Simulation summary

r2SCAN+U gives Co2FeO4 (No. 74) a formation energy of -1.43 eV/atom.
r2SCAN gives AsMn2 (No. 129) a formation energy of -0.37 eV/atom.
r2SCAN+rVV10 predicts that O4SnSr2 (No. 55) has a formation energy of -2.68 eV/atom.
PBEsol predicts that NiSc3Si3 (No. 12) has a formation energy of -0.93 eV/atom.